Task: estimate the RPBE//r2SCAN+rVV10 result for the reaction Ga(CH3)3(g) → Ga(CH3)2* + CH3* (dissociative adsorption; Ga(CH3)2 goes to the N atom and CH3 to the Ga atom) at two bonded surface atoms (bare Ga and bare N) on clean GaN(10-10), strained by +1.5% in its plane (1.35 nm² cell) (remark: not checked against measurements).
Answer: E_ads before reaction (negative = bound) -0.13 eV and reaction energy ΔE, separated reactants → product -1.18 eV

Task: estimate the HSE06 on r2SCAN geometries result for an O atom (bonded to 3 In and 1 Zn; 3.99 Å from the defect) at an O vacancy with one H 4.3 Å away (charge +1; as H on metal; the missing O was bonded to 3 Ga and 1 Zn; the metals nearest to the vacant site are Ga at 2.1 Å, Zn at 2.2 Å, Ga at 2.4 Å, Ga at 2.5 Å and Ga at 3.1 Å) in low-density amorphous InGaZnO4 (5.53 g/cm³) (remark: such values missed their lab check; a learned potential made the glass; the structure isn't a minimum in HSE06).
Answer: ¹⁷O quadrupolar coupling constant C_Q -2.86 MHz

Task: estimate the r2SCAN ΔSCF on r2SCAN+rVV10 geometries result for a C atom (bonded to H, 2 C and Ru; one of 5 alike) of intact adsorbed RuCpEt(CO)2 on clean Cu(111) (adsorbed at a surface density of 1.14 × 10¹⁴ per cm²) (remark: not checked against measurements).
Answer: initial-state part of the C 1s shift (relative to C bonded to H, 2 C and Ru in gaseous RuCpEt(CO)2, after adding the adsorbate-free surface's work function) 1.28 eV

Q: What does PBEsol on rescaled r2SCAN geometries give for a substrate-free layer, 1.28 nm thick, parallel to the (001) plane of orthorhombic rhodium silicide (RhSi) (space group Pnma, No. 62) (16 atomic planes, Si termination top and bottom, bulk-truncated d12(Si–Rh) = 0.93 Å, 300 K, I ∥ [010]) (remark: not checked against measurements)?
A: The ballistic-limit G/W is 8.50 G₀/nm, the Sharvin conductance per unit area is 0.518 ×10¹⁵ S/m², the specific ballistic conductance (G/A) divided by its bulk value is 1.36 and the conductivity relative to bulk at the same constant relaxation time is 1.22.

Q: What does HSE06 on r2SCAN geometries give for carbon-doped cubic BN (space group F-43m), 6.25% N-site substitution, 5.3×10²¹ cm⁻³ (periodic neutral impurities, r2SCAN lattice of the undoped host, spin-orbit coupling neglected) (remark: this method missed its lab check)?
A: The calculated doped-minus-undoped band gap difference using the host-like band edges is -0.517 eV.

Q: What does rev-vdW-DF2//r2SCAN+rVV10 give for the ligand transfer O* + NbCl5 → O-NbCl4* + Cl*, which hands Cl to a top Ga atom (originally bonded to 3 O) on bare (010) face of beta-phase Ga2O3 (1.37 nm^2 surface supercell) (remark: not checked against measurements; a barrierless path may exist; a higher saddle may lie on the way; the surface is metastable, as it has a lower form)?
A: The activation energy Ea, referenced to the adsorbed state is 0.01 eV and the ETS relative to the separated reactants is -3.06 eV.

Q: What does DFT-r2SCAN give for an O atom (bonded to 2 In and 1 Ga; 3.78 Å from the defect) at interstitial H (charge -1; as H on metal; nearest metals Ga at 1.5 Å, Ga at 2.2 Å, Ga at 2.6 Å, Ga at 3.2 Å and Ga at 3.3 Å) in amorphous In-Ga mixed oxide with a molar In-to-Ga ratio of 1:5 (remark: such values missed their lab check; a learned potential made the glass; usually not the lowest form at this charge)?
A: The ¹⁷O quadrupolar coupling constant C_Q is 5.74 MHz and the asymmetry parameter η of the electric field gradient tensor is 0.44.

Task: estimate the HISS result for extra O atom at an interstitial site near the amorphous Al2O3/amorphous SiO2 interface (0.5 Å deep in a-Al2O3 from interface 2, 1 O + 1 Si bonded in charge state +1, 1 Al + 1 Si bonded in charge state -2) (remark: one site in one model; not converged with the cell's size; the same calculation in HSE06 missed its lab check).
Answer: thermodynamic transition level ε(+1/0) relative to the valence band maximum of amorphous Al2O3 1.73 eV

Q: What does B3LYP-D4/C-PCM give for the second intermediate in the aqueous cleavage of the Si-Ge bond of Si(OH)-Ge at a corner of a ten-atom cage cut from silicon and capped with H, as on a (111) face, with Si elsewhere (a cluster model of SiGe) by HF2⁻ (3 further explicit waters, etchant at 1 mol/L, associative path; at this point: with the bond broken and a new group on the center)?
A: The Si-Ge bond distance (bond to the leaving group) is 3.245 angstrom, the silicon–fluorine distance in the new bond is 1.677 angstrom and the entering group–reaction centre–leaving group bond angle is 172 °.

Task: estimate the r2SCAN+rVV10 result for an N atom (in C8H26N4Sn; bonded to H, 2 C and Sn; donating an H bond to O; N-C 1.46 Å, N-Sn 2.30 Å) of reacted Sn(NMe2)4 (turned into C8H26N4Sn (with H2 from the slab, on Ge)) on Si0.5Ge0.5(100), with OH on each dimer's Si and H on its Ge, on alternate sides of the row (coverage 0.82 per nm²) (remark: one random arrangement of the alloy; other products may be lower).
Answer: N-H bond distance 1.06 angstrom, r(H···O) as hydrogen-bond donor 1.60 angstrom and z − z(top heavy atom of the adsorbate-free surface) 1.9 angstrom

Task: estimate the r2SCAN on HSE06 geometries result for the F_O–N_O complex in θ-Al2O3 (space group C2/m, No. 12) (charge -1, spin 1/2, on the O site with 3 Al at a mean 1.83 Å and the O site with 4 Al at a mean 1.93 Å, about C1 symmetry, nucleus: Al with 4 O at 1.78 to 1.85 Å, 2.6 Å from the atom with the most spin) (remark: this charge is never the stable one).
Answer: ²⁷Al quadrupolar coupling constant 4.34 MHz and spin density integrated over the atom's Voronoi cell 0.201 electrons

Task: estimate the DFT-r2SCAN result for interstitial H near the interface of amorphous Al2O3 on ZnO(11-20) (2.7 Å into the amorphous Al2O3 from interface 1, bonded to 1 O at charge +1, bonded to 2 Al at charge -1) (remark: one site in one model; one charge is only metastable; not converged with the cell's size; the same calculation in HSE06 missed its lab check).
Answer: Fermi level position above the ZnO VBM where the stable charge state changes between +1 and 0 5.05 eV and Fermi level position above the ZnO VBM where the stable charge state changes between +1 and -1 2.73 eV

Task: estimate the r2SCAN+rVV10//rev-vdW-DF2 result for SiH3SiH2 adsorbed on Si-terminated IrSi(011) (axes b < a < c) precovered with 4.4 PF3 per nm² (cell cross-section 1.57 nm^2) (remark: the same calculation in rev-vdW-DF2 missed its lab check on clean surfaces; the surface itself rearranges; a bond is so stretched that an adsorbate may be little more than its pieces; an adsorbate has partly split).
Answer: ΔE_ads relative to the clean surface (positive = weaker adsorption) 1.49 eV

Task: estimate the binary-encounter-Bethe (BEB) theory on G0W0 levels//ωB97X-D3(BJ) result for gaseous TeO2Cl (name: chlorodioxotellurium) (remark: not checked against measurements).
Answer: Maxwell-averaged electron ionisation rate coefficient ⟨σv⟩ at Te = 2 eV 1.6e-16 m³/s, Maxwell-averaged electron ionisation rate coefficient ⟨σv⟩ at Te = 3 eV 1.6e-15 m³/s, Maxwell-averaged electron ionisation rate coefficient ⟨σv⟩ at Te = 5 eV 1.2e-14 m³/s and Maxwell-averaged electron ionisation rate coefficient ⟨σv⟩ at Te = 10 eV 6.8e-14 m³/s

Q: What does PBEsol + harmonic transition-state theory on rescaled r2SCAN geometries and vibrations give for diffusion of interstitial C in tetragonal intermetallic Ru2Al3 (space group I4/mmm, No. 139) (direction of minimum diffusivity, lying in the (001) plane) (remark: not checked against measurements)?
A: The log10 of the diffusion coefficient in m²/s at 100 °C is -32.5, the log10 of the diffusion coefficient in m²/s at 400 °C is -20.7, the log10 of the diffusion coefficient in m²/s at 800 °C is -15.2, the activation energy for diffusion from the Arrhenius slope at 400 °C is 1.96 eV and the common logarithm of the diffusion frequency factor D₀ in m²/s at 400 °C is -6.0.

Task: estimate the DFT-HSE06 result for the F_O–Zn_Sn complex in tetragonal rutile SnO2 (most favourable atomic arrangement for each defect charge) (remark: not checked against measurements).
Answer: lowest principal value of the force dipole tensor at defect charge q = -1, Fermi level at the top of the valence band (positive when it dilates the crystal) 0.2 eV, middle principal elastic dipole moment at charge -1, Fermi level at VBM (sign convention: positive expands the crystal) 1.5 eV and elastic dipole tensor, max. principal value (q = -1, EF at VBM, > 0 for expansion) 5.6 eV

Task: estimate the HSE06 (relaxed in HSE06) result for a molecule of O2 occupying an interstice in an amorphous oxide of Ga and Zn in the atomic ratio 5:1 (void-adjacent site where it sits as triplet O2 in charge state 0, neither O bonded to a metal, EF at the CBM, relative to O2 gas) (remark: a learned potential made the glass; not checked against measurements, and a related check on crystals missed; without dispersion; one site in one model).
Answer: energy of formation for charge state 0 1.19 eV and energy of formation for charge state -2 -0.92 eV

Task: estimate the rev-vdW-DF2 result for HCHO* → HCO* + H* on Mo(110) precovered with 4.5 N(CH3)2/nm² (cell cross-section 1.12 nm^2) (remark: the layer rearranges into a higher form than its reference, and a lower one may exist).
Answer: C–H distance in the transition state, breaking bond 1.54 angstrom, rigid-slab imaginary frequency at the first-order saddle point, given as a positive number 1025 cm^-1, net adsorbate charge at the transition state from Bader analysis -1.12 e and change in forward activation energy on including zero-point energy -0.15 eV

Task: estimate the HISS result for Mg on In's site near the interface of amorphous HfO2 on amorphous In3GaZn2O8 (3.2 Å into the amorphous In3GaZn2O8 from interface 1) (remark: one site in one model; a metastable level in HSE06; involves a charge at which the stack's own anions bond to each other; the same calculation in HSE06 missed its lab check).
Answer: thermodynamic transition level ε(+1/0) relative to the valence band maximum of amorphous In3GaZn2O8 2.05 eV

Task: estimate the DFT-PBEsol result for the band of the C-C stretch of CH bonded to two C and Hf (mixed with the bend of CH bonded to two C and Hf; the 2nd highest in wavenumber of 3 such; 6 modes per cell) at the reacting site after the step O-H* + Hf(MeCp)2Me(OMe) → O-Hf(MeCp)2Me* + MeOH on low-cristobalite SiO2(101) (single-silanol coverage: 4.9 nm⁻²) (supercell cross-section 1.6 nm²) (remark: not checked against measurements; the product may have lower forms; rough, from few k-points).
Answer: infrared band strength per cell, summed over the two in-plane axes 16 km/mol

Task: estimate the DFT-r2SCAN result for O interstitial near the interface of SiO2 and Si0.5Ge0.5(001) strained to Si (1.7 Å into Si0.5Ge0.5 from interface 1, Si coordination 2 (charge 0) and 3 (charge -2)) (remark: one site in one model; a metastable level in HSE06; its depth differs with its charge; the same calculation in HSE06 missed its lab check).
Answer: Fermi level position above the Si0.5Ge0.5 VBM where the stable charge state changes between -1 and -2 0.33 eV

Q: What does r2SCAN+rVV10 on rescaled r2SCAN geometries give for I_i in orthorhombic titanium silicide (TiSi2) (space group Cmcm, No. 63) (lowest-energy site, I kicks out Si and occupies its site, I coordinated by 6 Ti and 9 Si, host Si displaced off-lattice, I referenced to gas-phase I2) (remark: not checked against measurements; the lowest interstitial has a host atom off its site, which may take a high barrier to reach; the small cell strains the interstitial, raising its energy)?
A: The energy of solution ΔE_sol (ZPE not included) is 8.56 eV and the dissolution energy with r2SCAN zero-point correction is 8.58 eV.

Task: estimate the RPBE//rev-vdW-DF2 result for the CH2OH adsorbate on Ir(211) precovered with acetylacetonate (acac) at an areal density of 1.6 nm⁻² (1.82 nm² cell, acac: acetylacetonate) (remark: the same calculation in rev-vdW-DF2 missed its lab check on clean surfaces; the layer has a lower arrangement that the search missed; the search may have missed a lower arrangement of the layer).
Answer: E_form (ref. CH4(g), H2O(g), H2(g)) 1.14 eV

Task: estimate the DFT-r2SCAN result for an ordered alloy with Ge substituting for 1 of 8 Si atoms in Si (space group Fd-3m, No. 227) (P-43m Si7Ge simulation cell, zero net charge) (remark: good to about 1 Å³).
Answer: solute-induced change in volume ΔV per atom of germanium, referenced to the pure matrix 2.3 Å^3